First-principles data

Formula; Space group; Case; Method; Remark; ω_max(Γ) [cm-1]
Mg4Te2I3Br; No. 8; -; HSE06+D3(BJ); without LO-TO splitting; 307
Ag2CdS2; No. 14; -; r2SCAN meta-GGA; without LO-TO splitting; 318
ScIn3C3; No. 194; -; r2SCAN meta-GGA; without LO-TO splitting; 645
CaMgAl4; No. 216; -; r2SCAN meta-GGA; without LO-TO splitting; 388
MgTiIrGa; No. 216; -; PET-OMAD-S (machine-learned potential); without LO-TO splitting; 332
MgPt6Ga; No. 123; -; MACE-MPA-0 (machine-learned potential); without LO-TO splitting; 264
Ir3Fe3Pt; No. 63; -; MACE-MPA-0 (machine-learned potential); without LO-TO splitting; 230
Ca8Ni3Pb; No. 6; -; PET-OMat-S (machine-learned potential); without LO-TO splitting; 223
ZrSiC2; No. 25; -; rev-vdW-DF2; without LO-TO splitting; 1045
CdBe3S3Se; Pmm2; -; PET-OMAD-S (machine-learned potential); without LO-TO splitting; 610
CrAs2; P63/mmc; -; PET-OMat-S (machine-learned potential); without LO-TO splitting; 360
LiAu2; Fd-3m; on the lattice of LiPt2; DFT (PBEsol); without LO-TO splitting; 308
RuGe2; No. 123; -; DFT (PBEsol); without LO-TO splitting; 313
C10H10Cl4N2Pt; No. 12; at 6 gigapascals; rVV10; without LO-TO splitting; 3198
TiPo; No. 194; -; rev-vdW-DF2; without LO-TO splitting; 214
WMn2InB4; No. 47; -; DFT (PBEsol); without LO-TO splitting; 881
Hf2ReRh; No. 123; -; PET-OMat-S (machine-learned potential); without LO-TO splitting; 189
CoIr5Si3; No. 119; -; PET-OMat-S (machine-learned potential); without LO-TO splitting; 381
AgCuSe2; No. 14; -; MACE-MPA-0 (machine-learned potential); without LO-TO splitting; 230
Mg2InSbO6; No. 146; -; DFT (PBEsol); without LO-TO splitting; 678
Au5NiP; No. 123; -; PET-OMat-S (machine-learned potential); without LO-TO splitting; 200
CdCN2; No. 122; -; PET-OMAD-S (machine-learned potential); without LO-TO splitting; 2068
HgBiP; No. 160; -; DFT-LDA; without LO-TO splitting; 221
SrMoFeP2; No. 119; -; DFT (PBEsol); without LO-TO splitting; 407
TiCrSb; No. 62; -; PET-OMat-S (machine-learned potential); without LO-TO splitting; 267
YLi2Sn2; P4/nmm; -; PET-OMat-S (machine-learned potential); without LO-TO splitting; 504
MnFe5Ni2; No. 47; -; MACE-MPA-0 (machine-learned potential); without LO-TO splitting; 270
YSc2As3; No. 139; -; DFT (PBEsol); without LO-TO splitting; 240
Ti4W5; No. 164; -; PET-OMAD-S (machine-learned potential); without LO-TO splitting; 255
SrSc2HfO6; No. 123; -; MACE-MPA-0+D3(BJ) (machine-learned potential); without LO-TO splitting; 854
CsAgPdSe2; No. 44; -; DFT (PBEsol); without LO-TO splitting; 239
CoNi2Al8; No. 2; -; MACE-MPA-0 (machine-learned potential); without LO-TO splitting; 381